TlCr5S8 (#12), point defect v_S⁰ (site 2 of 4), supercell of 28 atoms / B3LYP (remark: not the ground state) / net spin moment of the cell 32 μB / largest spin moment on one atom 3.403 μB
NbMoW2 (Imm2) / r2SCAN meta-GGA / calculated band gap 0.00 eV
BeZnS2 (#33), point defect Sb_Zn, 1 of 8 replaced / r2SCAN meta-GGA / net spin moment of the cell 1 μB / largest spin moment on one atom 0.332 μB
CuCoS2 (R-3m) / HISS (remark: doubtful) / mean electron mass 0.51 electron masses
Y5BSe4 (#87), point defect v_Y⁰ (next to 2 B and 4 Se), supercell of 40 atoms / HSE06 hybrid DFT / density of states within about 0.4 eV of the Fermi level 0.238 states/eV per atom
A15 triniobium germanide (#223) / r2SCAN+D3(BJ)-ATM / density of states within about 0.4 eV of the Fermi level 1.055 states/eV per atom
MnCo2Si (#123), point defect v_Si⁰, supercell of 32 atoms / GGA-PBEsol / density of states within about 0.4 eV of the Fermi level 0.501 states/eV per atom / net spin moment of the cell 36.02 μB / largest spin moment on one atom 2.820 μB
Co2Se3 (R-3c), (0001) surface, 5.2 Å film / MS-PBEl / density of states within about 0.4 eV of the Fermi level 0.618 states/eV per atom / spin polarisation near the Fermi level 56.44 % / largest spin moment on one atom 1.291 μB
In4Se3S (#6), point defect In_i⁰, 32-atom supercell, referenced to the pure elements / HSE06+D3(BJ) (remark: doubtful: it includes the strain energy of another functional's geometry) / defect formation energy 1.90 eV
Nb6Ta4MoTi (#44) / GGA-PBEsol / density of states within about 0.4 eV of the Fermi level 1.311 states/eV per atom / energy of mixing from Nb6Mo5Ti and Nb6Ta5Ti in the Immm structure -0.019 meV/atom
Hf2Co6B (#123), point defect Zr_Hf, 1 of 8 replaced / r2SCAN+rVV10 / substitution energy 0.21 eV
La2Y2O (#123), point defect Y_La⁰, 30-atom supercell, referenced to the pure elements / r2SCAN+rVV10 / defect formation energy 0.25 eV
Cu2Sn2As2PSb (#1) / r2SCAN meta-GGA / density of states within about 0.4 eV of the Fermi level 0.421 states/eV per atom / energy of mixing from Cu2Sn2P3Sb and Cu2Sn2As3Sb in the C2 structure -0.510 meV/atom
SnGe3Si2N8 (#12), point defect v_N⁰ (next to 1 Ge, 2 Si and 1 Sn), 28-atom supercell, referenced to the pure elements / GGA-PBEsol / defect formation energy 2.23 eV
EuMg2SiGe (Cmcm) / PET-OMat-S (machine-learned potential) / transverse speed of sound in a polycrystal 2.555 km/s / elastic Debye temperature 300.7 K
BeAl2SiN4 (#121), point defect Cd_Al, 1 of 16 replaced / r2SCAN meta-GGA (remark: doubtful) / substitution energy 6.72 eV